MgCdZn2Te4 [P3m1], (11-20) surface, 4.4 Å film | GGA-PBEsol | theoretical smallest direct gap 2.613 eV
L12 PdCu3 [#221], Hf at the Pd position, 1 in 8 | HSE06 hybrid DFT | substitution energy 0.96 eV
Ti6CoS2 [P-62m] | MACE-MPA-0 (machine-learned potential) | formation energy -0.79 eV per atom
Ca3Ga2P4 [C2/c] | GGA-PBEsol | hole mass (harmonic mean over directions) 0.277 m_e
AgIn3As2Se2 [#115], Te at the As position, 1 in 8 | HSE06 hybrid DFT | theoretical widest gap near the Fermi level 0.303 eV | theoretical gap between filled and empty levels 0.000 eV
Pt3NiAl5 [P3m1], Pb substituting for Al (site 4 of 5), 1 in 20 | HSE06 hybrid DFT | density of states within about 0.4 eV of the Fermi level 0.378 states/eV per atom
TiNbPd2Si2 [#31], As at the Si position (next to 2 Nb, 4 Pd and 3 Ti), 12.5% As | r2SCAN meta-GGA (remark: doubtful: the average over energy may be far from the value at the Fermi level itself, and can even change the other way) | density of states within about 0.4 eV of the Fermi level 0.552 states/eV per atom
ZrTa2AlC4 [#1] | r2SCAN meta-GGA | volume 11.3 Å³ per atom
BaGeAs [P-6m2], (11-20) surface, 4.6 Å film | MACE-MPA-0 (machine-learned potential) | surface energy 0.35 J/m²
MoIr3Al2 [#123] | GGA-PBEsol | lowest optical phonon at the zone centre (negative if imaginary) 95.14 cm⁻¹
La2AgAuSi2 [#12] | HSE06 hybrid DFT | formation energy -0.77 eV per atom
TiTa3O6 [R-3] | r2SCAN meta-GGA | lattice constant a 7.904 Å | lattice constant c 14.42 Å
tetragonal LaVO4 [#141], Er at the La position, 1 in 6 | GGA-PBEsol | net spin moment of the cell 3 μB | largest spin moment on one atom 2.864 μB
Pt2Cu [#62], (001) slab, 12.2 Å film | HSE06 hybrid DFT | theoretical band gap 0.00 eV
ordered Cd0.5Zn0.5S [#122], (110) slab, 6.0 Å film | vdW-DF-cx | electron affinity 3.58 eV
LaYBiTe [R3m], (11-20) surface, 6.7 Å film | HSE06 hybrid DFT | density of states within about 0.2 eV of the Fermi level 0.351 states/eV per atom
Lu4HfN4 [I4/m] | PET-OMat-S (machine-learned potential) | bulk modulus 146 GPa
AgIn2AsSe2 [I-4m2], (100) surface, 6.4 Å film | HISS+SOC (remark: doubtful: the run may have ended in a false, metastable or unconverged electronic or spin state) | electron affinity 4.71 eV
NbSn2S6, Sb substituting for Sn in a sheet, 1 in 8 | r2SCAN+D3(BJ) | work function 6.09 eV
Sr3BiS4 [#139], (100) slab, 12.0 Å film | HSE06 hybrid DFT (remark: doubtful) | work function 3.43 eV
Mg2Ga [#159], Si at the Ga position (9-fold site), 1 in 18 | GGA-PBEsol | mean distance from the doped site to its 9 nearest neighbours 2.809 Å | change in volume per atom -0.215 %
VWGeSi3 [#99], Sb at the Ge position, 1 in 4 | SOGGA | density of states within about 0.4 eV of the Fermi level 0.304 states/eV per atom
BaInP [#62], Sb at the P position, 1 in 8 | DFT-LDA (remark: doubtful: it includes the strain energy of another functional's geometry) | substitution energy 0.38 eV
Sr5Cu3 [#69], Zn at the Cu position (8-fold site), 1 in 12 | GGA-PBEsol | substitution energy -0.51 eV